DFT results

Crystal  Case  Functional  Remark  EB(O 1s) (adsorbate-free surface E_vac = 0, calibrated to one experimental line) [eV]  O 1s binding energy shift relative to the substrate peak [eV]
HfO2 (amorphous, 6.7 surface OH per nm²)  surface O atom (bonded to H and Hf, and to Hf of the adsorbate; 0.1 Å above the adsorbate-free surface's top heavy atom) beside reacted Hf(NEtMe)4 (turned into C12H33HfN4 (with H from the slab, on O)), surface coverage 0.42 nm⁻²  HSE06 ΔSCF on r2SCAN+rVV10 geometries  its lab check passed, but had no case like this; one small patch, and a learned potential made the glass; other products may be lower  536.07  1.72